Simulation summary

Compound	Symmetry	Theory	Optical absorption per unit volume of a small spherical particle in water between 400 and 700 nm [μm²/μm³]	Optical absorption per unit volume of a small spherical particle in water between 700 and 1350 nm [μm²/μm³]
orthorhombic Y3Pd4Si4	Immm, No. 71	r²SCAN	27	7.4
monoclinic PdAuSe4	P2/m, No. 10	r²SCAN	16	6.8